Simulation summary

formula, space group, theory, calculated band gap Eg [eV], experimental value
Ga4As3Sb, "I-42m, tetragonal", PBEsol, 0.17, "GaAs0.75Sb0.25 (alloy, F-43m): band gap = 1.08 eV (film, 300 K, photoemission)"